Simulation summary

MgZnCu2N [P4/mmm]
functional: MACE-MPA-0 (machine-learned potential)
remark: doubtful: it relaxed to a cell whose proportions differ from the given one's by over 8%
shear modulus (VRH average): 20.06 GPa
VRH-averaged elastic modulus E: 55.98 GPa
stiffness matrix element C11: 153.2 GPa
stiffness matrix element C12: 79.38 GPa
stiffness matrix element C13: 67.79 GPa
stiffness matrix element C33: 95.85 GPa

ScAl3N4 [P-43m]
functional: r2SCAN
shear modulus (VRH average): 88.92 GPa
VRH-averaged elastic modulus E: 231.0 GPa
stiffness matrix element C11: 260.6 GPa
stiffness matrix element C12: 156.4 GPa
stiffness matrix element C44: 127.3 GPa

LiNi3C [Pm-3m]
functional: SevenNet-l3i5 (machine-learned potential)
shear modulus (VRH average): 51.16 GPa
VRH-averaged elastic modulus E: 139.3 GPa
stiffness matrix element C11: 297.9 GPa
stiffness matrix element C12: 102.3 GPa
stiffness matrix element C44: 32.13 GPa
ν_VRH: 0.361

BeCd3S2Se2 [R3m]
functional: PET-MAD-S 1.6+D3(BJ) (machine-learned potential)
shear modulus (VRH average): 18.29 GPa
VRH-averaged elastic modulus E: 49.82 GPa
stiffness matrix element C11: 81.38 GPa
stiffness matrix element C12: 44.26 GPa
stiffness matrix element C13: 43.84 GPa
stiffness matrix element C33: 123.0 GPa

Nb4Mn4Ni4Al3Ga [P-43m]
functional: MACE-MPA-0 (machine-learned potential)
shear modulus (VRH average): 57.38 GPa
VRH-averaged elastic modulus E: 152.5 GPa
stiffness matrix element C11: 193.3 GPa
stiffness matrix element C12: 126.0 GPa
stiffness matrix element C44: 82.04 GPa
ν_VRH: 0.329

Sr2MgSe3 [P-3m1]
functional: PET-OMAD-S (machine-learned potential)
shear modulus (VRH average): 27.81 GPa
VRH-averaged elastic modulus E: 70.21 GPa
stiffness matrix element C11: 81.19 GPa
stiffness matrix element C12: 32.22 GPa
stiffness matrix element C13: 33.13 GPa
stiffness matrix element C33: 83.86 GPa

Ca2CdTe3 [Immm], on the lattice of Ca2MgTe3
functional: PET-OMAD-S (machine-learned potential)
shear modulus (VRH average): 23.98 GPa
VRH-averaged elastic modulus E: 61.37 GPa
ν_VRH: 0.280
aggregate compressional wave velocity VP: 3.796 km/s
transverse sound velocity vt of the polycrystalline aggregate: 2.099 km/s
Debye temperature from elastic constants: 225.9 K

Rb2NaSbO4 [I-4]
functional: PBEsol
shear modulus (VRH average): 8.42 GPa
VRH-averaged elastic modulus E: 23.17 GPa
stiffness matrix element C11: 69.97 GPa
stiffness matrix element C12: 17.74 GPa
stiffness matrix element C13: 27.92 GPa

MgAgInTe3 [Cm]
functional: PET-MAD-S 1.6 (machine-learned potential)
shear modulus (VRH average): 10.91 GPa
VRH-averaged elastic modulus E: 29.89 GPa
ν_VRH: 0.370
aggregate compressional wave velocity VP: 3.203 km/s
transverse sound velocity vt of the polycrystalline aggregate: 1.456 km/s
Debye temperature from elastic constants: 151.0 K

NbAs2 [C2/m], started as C2/m
functional: PBEsol
shear modulus (VRH average): 96.98 GPa
VRH-averaged elastic modulus E: 236.1 GPa
ν_VRH: 0.217
aggregate compressional wave velocity VP: 5.950 km/s
transverse sound velocity vt of the polycrystalline aggregate: 3.576 km/s
Debye temperature from elastic constants: 451.7 K

NiAg3 [P4/nmm]
functional: EAM (force field)
shear modulus (VRH average): 32.42 GPa
VRH-averaged elastic modulus E: 88.28 GPa
stiffness matrix element C11: 155.7 GPa
stiffness matrix element C12: 67.32 GPa
stiffness matrix element C13: 97.46 GPa
stiffness matrix element C33: 121.3 GPa

Y2TaNbO8 [P2]
functional: SevenNet-0 (machine-learned potential)
shear modulus (VRH average): 59.14 GPa
VRH-averaged elastic modulus E: 153.7 GPa
ν_VRH: 0.300
aggregate compressional wave velocity VP: 5.719 km/s
transverse sound velocity vt of the polycrystalline aggregate: 3.059 km/s
Debye temperature from elastic constants: 436.1 K

Sr6CTeCl6 [P4/mmm]
functional: r2SCAN
shear modulus (VRH average): 20.17 GPa
VRH-averaged elastic modulus E: 50.38 GPa
stiffness matrix element C11: 80.46 GPa
stiffness matrix element C12: 8.86 GPa
stiffness matrix element C13: 10.39 GPa
stiffness matrix element C33: 81.19 GPa

Co5WSi4 [P4/mmm]
functional: PET-OMat-S (machine-learned potential)
shear modulus (VRH average): 56.78 GPa
VRH-averaged elastic modulus E: 156.7 GPa
stiffness matrix element C11: 290.2 GPa
stiffness matrix element C12: 140.7 GPa
stiffness matrix element C13: 214.6 GPa
stiffness matrix element C33: 246.3 GPa

Hf3Au3Zn3Al2Ga [P-1]
functional: PET-OMat-S (machine-learned potential)
shear modulus (VRH average): 38.86 GPa
VRH-averaged elastic modulus E: 104.3 GPa
ν_VRH: 0.342
aggregate compressional wave velocity VP: 3.753 km/s
transverse sound velocity vt of the polycrystalline aggregate: 1.837 km/s
Debye temperature from elastic constants: 237.2 K

MgCd3SeTe3 [R3m]
functional: PET-MAD-S 1.6+D3(BJ) (machine-learned potential)
shear modulus (VRH average): 13.75 GPa
VRH-averaged elastic modulus E: 37.19 GPa
stiffness matrix element C11: 63.74 GPa
stiffness matrix element C12: 32.37 GPa
stiffness matrix element C13: 28.56 GPa
stiffness matrix element C33: 70.61 GPa